Calculated properties

Calculations on Mg2CdS3 in Fdd2 with HSE06 yield a cell volume per atom of 23.5 Å³ per atom.